Calculations on the Y(Zr) defect in cubic CZr (Fm-3m) (chemical potentials bounded by the elemental phases or spontaneous vacancy formation, competing compounds not considered) with DFT-r2SCAN (remark: not checked against measurements) yield an Y impurity formation energy in the Zr-rich limit, referenced to bulk Y of 0.82 eV and an Y impurity formation energy in the C-rich limit, referenced to bulk Y of -0.32 eV.
With RPBE on r2SCAN geometries, we obtain for Zr on W's site in WC (P-6m2) (remark: not checked against measurements; may not be converged with the cell's size) a dissolution energy of Zr with elemental bulk Zr and W as reference states of 1.03 eV.
With PBE0-D3(BJ) on r2SCAN+rVV10 geometries, we obtain for one Ne atom in amorphous MgAl2O4 (at one cell's lowest site, centred 2.46 Å from the nearest atom of the undisturbed glass, closest contact Ne to Al 2.51 Å) (remark: not checked against measurements; a learned potential made the glass) an E_sol (vs. free gas, < 0 if bound) of 0.54 eV.
With PBEsol on rescaled r2SCAN geometries, we obtain for the bound F–vacancy pair, with the vacancy on the C site, in cubic CHf (Fm-3m) (vacancy creation plus F insertion beside 6 Hf, HF dissociating to supply F and give off H2, removed C at the pure element's chemical potential) (remark: not checked against measurements) an energy of solution ΔE_sol (ZPE not included) of -0.21 eV and a solution energy including r2SCAN zero-point energy of -0.28 eV.